IrGe4 (P3121, #152), Zn replacing Ir, 1 in 6 | HSE03 | density of states within about 0.4 eV of the Fermi level 0.241 states/eV per atom
Ni3Si (P63/mmc, #194), Pt replacing Ni, 1 in 18 | HSE06 | density of states within about 0.4 eV of the Fermi level 0.373 states/eV per atom
TaAu4 (I4/mmm, #139), Nb replacing Ta, 1 in 5 | vdW-DF-C09 | density of states within about 0.4 eV of the Fermi level 0.470 states/eV per atom
SrCo2C2 (I4/mmm) | PBEsol | density of states within about 0.4 eV of the Fermi level 0.295 states/eV per atom
Rh3Sn (Pm-3m, #221), Zn replacing Sn, 25% Zn | WC | density of states within about 0.4 eV of the Fermi level 1.131 states/eV per atom
SrNi2Si2 (I4/mmm), neutral Ni vacancy, 25-atom cell | r²SCAN | density of states within about 0.4 eV of the Fermi level 0.532 states/eV per atom
Ru4Zn2GaGe (P4/mmm, #123), neutral vacant Ge site, 32-atom cell | r²SCAN | density of states within about 0.4 eV of the Fermi level 1.095 states/eV per atom
Mn7InN2 (P4/mmm) | PBEsol (remark: doubtful) | density of states within about 0.4 eV of the Fermi level 0.913 states/eV per atom | spin polarisation near the Fermi level -21.42 % | largest spin moment on one atom 2.382 μB